Simulation summary

formula	symmetry	theory	volume [Å³/atom]
Rh3Mg2In	P4/mmm	PET-MAD-S 1.6 (machine-learned potential)	15